Calculations on Sc4GeSeS2 [P2/m] with DFT (r2SCAN) yield a scandium 3d occupation number per atom of 1.9, an occupied Sc 3d band center relative to the Fermi level of -3.23 eV, a germanium 4s occupation number per atom of 1.4, an occupied Ge 4s band center relative to the Fermi level of -8.88 eV, a germanium 4p occupation number per atom of 3.4 and an occupied Ge 4p band center relative to the Fermi level of -2.28 eV.
With DFT (r2SCAN), we obtain for K2CdZn2S4 [C2/m] a sulfur 3p occupation number per atom of 5.3 and an occupied S 3p band centre relative to the VBM of -2.23 eV.
With r2SCAN+rVV10, we obtain for C9H7FO4 [P-1] a carbon 2p occupation number per atom of 2.5, an occupied C 2p band centre relative to the VBM of -4.58 eV, a hydrogen 1s occupation number per atom of 0.6, an occupied H 1s band centre relative to the VBM of -5.17 eV, an oxygen 2p occupation number per atom of 4.5 and an occupied O 2p band centre relative to the VBM of -3.47 eV.
With r2SCAN+rVV10, we obtain for C15H13N3O5SZn [P-1] a carbon 2p occupation number per atom of 2.8, an occupied C 2p band centre relative to the VBM of -4.91 eV, an oxygen 2p occupation number per atom of 5.0, an occupied O 2p band centre relative to the VBM of -2.83 eV, a sulfur 3p occupation number per atom of 1.2 and an occupied S 3p band centre relative to the VBM of -5.99 eV.
With DFT (r2SCAN), we obtain for rubidium [Im-3m] a rubidium 4p occupation number per atom of 6.0 and an occupied Rb 4p band center relative to the Fermi level of -13.67 eV.
Calculations on Ni21Ge2B6 [Fm-3m] with DFT (r2SCAN) yield a nickel 3d occupation number per atom of 8.8, an occupied Ni 3d band center relative to the Fermi level of -2.26 eV, a germanium 4s occupation number per atom of 1.5, an occupied Ge 4s band center relative to the Fermi level of -9.79 eV, a germanium 4p occupation number per atom of 3.1 and an occupied Ge 4p band center relative to the Fermi level of -4.68 eV.
With DFT (r2SCAN), we obtain for Sr3Ga3SbSi2O14 [P321] an antimony 5p occupation number per atom of 1.0, an occupied Sb 5p band centre relative to the VBM of -3.88 eV, a silicon 3p occupation number per atom of 0.9, an occupied Si 3p band centre relative to the VBM of -3.42 eV, an oxygen 2p occupation number per atom of 5.1 and an occupied O 2p band centre relative to the VBM of -1.87 eV.
Calculations on NaLuRuH6 [F-43m] with DFT (r2SCAN) yield a hydrogen 1s occupation number per atom of 1.2 and an occupied H 1s band centre relative to the VBM of -2.85 eV.
Calculations on ordered Y4Sn2.5Ge0.5 [I-4] with DFT (r2SCAN) yield a germanium 4s occupation number per atom of 1.4, an occupied Ge 4s band center relative to the Fermi level of -8.40 eV, a germanium 4p occupation number per atom of 3.3 and an occupied Ge 4p band center relative to the Fermi level of -2.14 eV.
With DFT (r2SCAN), we obtain for CaCePa2O8 [I-4m2] a cerium 5d occupation number per atom of 1.3, an occupied Ce 5d band centre relative to the VBM of -2.83 eV, a cerium 4f occupation number per atom of 0.9, an occupied Ce 4f band centre relative to the VBM of -1.21 eV, a protactinium 6d occupation number per atom of 1.5 and an occupied Pa 6d band centre relative to the VBM of -3.19 eV.
With DFT (r2SCAN), we obtain for A15 Nb3Pb a niobium 4d occupation number per atom of 4.3, an occupied Nb 4d band center relative to the Fermi level of -1.68 eV, a lead 6s occupation number per atom of 1.3, an occupied Pb 6s band center relative to the Fermi level of -9.62 eV, a lead 6p occupation number per atom of 2.8 and an occupied Pb 6p band center relative to the Fermi level of -3.13 eV.
With DFT (r2SCAN), we obtain for MnNiPtAl [F-43m] an aluminum 3p occupation number per atom of 2.6 and an occupied Al 3p band center relative to the Fermi level of -4.30 eV.
Calculations on V2CoRh6 [Fmmm] with DFT (r2SCAN) yield a vanadium 3d occupation number per atom of 3.7, an occupied V 3d band center relative to the Fermi level of -2.57 eV, a cobalt 3d occupation number per atom of 7.7, an occupied Co 3d band center relative to the Fermi level of -2.47 eV, a rhodium 4d occupation number per atom of 8.2 and an occupied Rh 4d band center relative to the Fermi level of -2.96 eV.
With r2SCAN+U, we obtain for Sr5Ca3Mn7TiO24 [Cm] a manganese 3d occupation number per atom of 4.8, an occupied Mn 3d band centre relative to the VBM of -4.24 eV, a titanium 3d occupation number per atom of 2.0, an occupied Ti 3d band centre relative to the VBM of -3.53 eV, an oxygen 2p occupation number per atom of 5.1 and an occupied O 2p band centre relative to the VBM of -2.45 eV.
With DFT (r2SCAN), we obtain for Ba2Au4ZnSn3 [P-4m2] a tin 5s occupation number per atom of 1.7, an occupied Sn 5s band center relative to the Fermi level of -7.39 eV, a tin 5p occupation number per atom of 3.3 and an occupied Sn 5p band center relative to the Fermi level of -2.76 eV.
Calculations on Sr8AsP3Cl4 [R-3m] with r2SCAN+rVV10 yield a chlorine 3p occupation number per atom of 5.8 and an occupied Cl 3p band centre relative to the VBM of -5.03 eV.
With DFT (r2SCAN), we obtain for Sc4NiRu2Zn [R-3m] a scandium 3d occupation number per atom of 1.9, an occupied Sc 3d band center relative to the Fermi level of -2.02 eV, a nickel 3d occupation number per atom of 8.9, an occupied Ni 3d band center relative to the Fermi level of -2.03 eV, a ruthenium 4d occupation number per atom of 7.6 and an occupied Ru 4d band center relative to the Fermi level of -2.09 eV.
Calculations on KGaAs2O7 [P-1] with DFT (r2SCAN) yield a potassium 3p occupation number per atom of 6.0, an occupied K 3p band centre relative to the VBM of -11.01 eV, a gallium 4s occupation number per atom of 0.5, an occupied Ga 4s band centre relative to the VBM of -6.49 eV, a gallium 4p occupation number per atom of 0.8 and an occupied Ga 4p band centre relative to the VBM of -4.32 eV.
Calculations on alpha-cesium pentaborate with DFT (r2SCAN) yield a cesium 5p occupation number per atom of 6.0, an occupied Cs 5p band centre relative to the VBM of -5.03 eV, a boron 2p occupation number per atom of 1.1, an occupied B 2p band centre relative to the VBM of -4.73 eV, an oxygen 2p occupation number per atom of 4.9 and an occupied O 2p band centre relative to the VBM of -2.81 eV.
With DFT (r2SCAN), we obtain for Mg4RhIrSn2 [P-6m2] a rhodium 4d occupation number per atom of 8.8, an occupied Rh 4d band center relative to the Fermi level of -2.31 eV, an iridium 5d occupation number per atom of 8.5, an occupied Ir 5d band center relative to the Fermi level of -2.52 eV, a tin 5s occupation number per atom of 1.6 and an occupied Sn 5s band center relative to the Fermi level of -7.89 eV.
With r2SCAN+U, we obtain for V12O29 [P-1] a vanadium 3d occupation number per atom of 2.9, an occupied V 3d band centre relative to the VBM of -4.83 eV, an oxygen 2p occupation number per atom of 4.7 and an occupied O 2p band centre relative to the VBM of -4.16 eV.
With r2SCAN+rVV10, we obtain for CaS2O3·6H2O [P-1] a hydrogen 1s occupation number per atom of 0.4, an occupied H 1s band centre relative to the VBM of -7.28 eV, a sulfur 3p occupation number per atom of 3.0, an occupied S 3p band centre relative to the VBM of -2.09 eV, an oxygen 2p occupation number per atom of 5.0 and an occupied O 2p band centre relative to the VBM of -3.99 eV.
With DFT (r2SCAN), we obtain for LaPd4Zn2Al [R-3m] a lanthanum 5d occupation number per atom of 2.1, an occupied La 5d band center relative to the Fermi level of -2.11 eV, a lanthanum 4f occupation number per atom of 0.2, an occupied La 4f band center relative to the Fermi level of -1.93 eV, a palladium 4d occupation number per atom of 9.4 and an occupied Pd 4d band center relative to the Fermi level of -3.44 eV.
Calculations on LaIr2Ga3 [Cmcm] with DFT (r2SCAN) yield a gallium 4s occupation number per atom of 1.0, an occupied Ga 4s band center relative to the Fermi level of -7.33 eV, a gallium 4p occupation number per atom of 2.1 and an occupied Ga 4p band center relative to the Fermi level of -3.76 eV.